## hydrogenated amorphous carbon (a-C:H) with 36% H (modelled as C96H54), one NH3 molecule, at one cell's lowest site, centred 2.57 Å from the nearest atom of the undisturbed glass, closest contact H to H 2.25 Å
PBE0-D3(BJ) on r²SCAN+rVV10 geometries results
remark: not checked against measurements; the glass is a bond-switching model; for the intact gas, which may also react with the glass
solution energy (relative to the free gas, negative if bound): -0.46 eV

## glassy SiO_x at x = 1.75 (Si40O70 structural model), reaction Si-O + HF → Si-F + H-O of one molecule with one Si-O bond, scission of a representative 1.62 Å bond, with 4 O around the attacked silicon and 2 Si subtending 125° at the leaving oxygen
r²SCAN+rVV10 results
remark: not checked against measurements; the glass is a bond-switching model
reactant complex energy with respect to the isolated molecule and the empty glass: -0.48 eV